Simulation summary

r2SCAN meta-GGA predicts that a Ga atom (bonded to 4 O; 3.09 Å from the defect) at interstitial H (charge -1; as H on metal; nearest metals Ga at 1.7 Å, Zn at 1.8 Å, Ga at 3.1 Å, In at 3.4 Å and In at 3.5 Å) in low-density a-InGaZnO$_4$ model with ρ = 4.75 g·cm⁻³ (remark: not checked against measurements; a learned potential made the glass; usually not the lowest form at this charge; without the cell's charged background, about 0.2 eV higher per unit of positive charge; with the core hole its sign may differ) has an initial-state Ga 1s binding energy relative to the average for gallium in the defect-free film of -0.35 eV and an initial-state chemical shift of the Ga 1s XPS binding energy from the same atom's defect-free value of -0.31 eV. r2SCAN meta-GGA predicts that a Ga atom (bonded to 5 O; 3.20 Å from the defect) at an O vacancy holding two H (charge 0; as two H on metals; the missing O was bonded to 3 Ga; nearest metals Ga at 1.7 Å, Ga at 1.9 Å, Ga at 2.1 Å, Ga at 2.9 Å and Ga at 3.2 Å) in Ga$_2$O$_3$ in the amorphous phase (remark: not checked against measurements; a learned potential made the glass; with the core hole its sign may differ) has an initial-state Ga 1s binding energy relative to the average for gallium in the defect-free film of -0.12 eV and an initial-state chemical shift of the Ga 1s XPS binding energy from the same atom's defect-free value of 0.15 eV. r2SCAN meta-GGA gives a Ga atom (bonded to 4 O; 3.56 Å from the defect) at an O vacancy holding two H (charge +2; as one H on metal and a hydroxyl; the missing O was bonded to 1 In, 1 Ga and 2 Zn; nearest metals Ga at 1.7 Å, Zn at 2.1 Å, Zn at 2.3 Å, In at 2.8 Å and Ga at 3.5 Å) in amorphous In-Ga-Zn-O (In:Ga:Zn = 1:3:2) (remark: not checked against measurements; a learned potential made the glass; without the cell's charged background, about 0.2 eV higher per unit of positive charge; with the core hole its sign may differ) an initial-state Ga 1s binding energy relative to the average for gallium in the defect-free film of 0.32 eV and an initial-state chemical shift of the Ga 1s XPS binding energy from the same atom's defect-free value of -0.04 eV. r2SCAN meta-GGA gives a Ga atom (bonded to 4 O; 3.94 Å from the defect) at an O vacancy holding one H (charge +1; as H on metal; the missing O was bonded to 3 In and 1 Ga; nearest metals In at 2.0 Å, Ga at 2.0 Å, In at 2.7 Å, In at 3.3 Å and Ga at 3.6 Å) in amorphous In-Ga-Zn-O (In:Ga:Zn = 2:1:1) (remark: not checked against measurements; a learned potential made the glass; without the cell's charged background, about 0.2 eV higher per unit of positive charge; with the core hole its sign may differ) an initial-state Ga 1s binding energy relative to the average for gallium in the defect-free film of -0.21 eV and an initial-state chemical shift of the Ga 1s XPS binding energy from the same atom's defect-free value of -0.12 eV. r2SCAN meta-GGA gives a Ga atom (bonded to 4 O; 2.46 Å from the defect) at interstitial H (charge +1; as a hydroxyl; nearest metals Ga at 2.4 Å, Ga at 2.5 Å, In at 2.6 Å, In at 2.9 Å and In at 3.1 Å) in amorphous In-Ga oxide (In:Ga = 1:2) (remark: not checked against measurements; a learned potential made the glass; without the cell's charged background, about 0.2 eV higher per unit of positive charge; with the core hole its sign may differ) an initial-state Ga 1s binding energy relative to the average for gallium in the defect-free film of -0.05 eV and an initial-state chemical shift of the Ga 1s XPS binding energy from the same atom's defect-free value of -0.14 eV. r2SCAN meta-GGA predicts that a Ga atom (bonded to 4 O; 2.75 Å from the defect) at an O vacancy holding one H (charge +1; as H on metal; the missing O was bonded to 1 In and 3 Ga; nearest metals Ga at 1.8 Å, In at 2.0 Å, Ga at 2.5 Å, Ga at 2.7 Å and Ga at 3.0 Å) in a-InGaO (In:Ga = 1:1) (remark: not checked against measurements; a learned potential made the glass; without the cell's charged background, about 0.2 eV higher per unit of positive charge; with the core hole its sign may differ) has an initial-state Ga 1s binding energy relative to the average for gallium in the defect-free film of 0.22 eV and an initial-state chemical shift of the Ga 1s XPS binding energy from the same atom's defect-free value of 0.06 eV. r2SCAN meta-GGA gives a Ga atom (neighbours O at 1.85, 1.85 and 1.86 Å; H at 1.59 Å; nearest metal Ga at 3.22 Å; 1.59 Å from the defect) at an O vacancy holding one H (charge +1; as H on metal; the missing O was bonded to 2 In, 1 Ga and 1 Zn; nearest metals Ga at 1.9 Å, In at 2.4 Å, In at 2.5 Å, Zn at 2.6 Å and In at 3.4 Å) in amorphous In-Ga-Zn oxide (In:Ga:Zn = 3:1:1) (remark: not checked against measurements; a learned potential made the glass; without the cell's charged background, about 0.2 eV higher per unit of positive charge; with the core hole its sign may differ) an initial-state Ga 1s binding energy relative to the average for gallium in the defect-free film of 0.21 eV and an initial-state chemical shift of the Ga 1s XPS binding energy from the same atom's defect-free value of 0.34 eV.